HSE06 gives BeCdGe2As4 (I-4) a calculated lowest direct band-gap energy E_dir of 1.111 eV.
AM05 gives cubic BaNbS3 (Pm-3m, no. 221) (biaxially strained by +1.5% in the (001) plane) a mean atomic volume of 23.2 A^3/atom.